Simulation summary

Crystal  Symmetry  Case  Theory  Remark  Result
Hf2Co2In  P4/mbm  (100) surface, 7.1 Å film  r²SCAN  -  DOS within ~0.2 eV of E_F 0.743 states/eV per atom
Cu3Ag2  P4/mmm  (110) face, t_film = 7.9 Å  r²SCAN  doubtful  DOS within ~0.2 eV of E_F 0.345 states/eV per atom
GaRuMnTa  F-43m  (110) face, t_film = 8.5 Å  r²SCAN  -  DOS within ~0.2 eV of E_F 0.402 states/eV per atom; spin polarization near the Fermi level -33.73 %; max. atomic spin moment m_s 3.669 Bohr magnetons
MoZr2Si6  C222  (001) face, t_film = 13.4 Å  r²SCAN  -  DOS within ~0.2 eV of E_F 0.391 states/eV per atom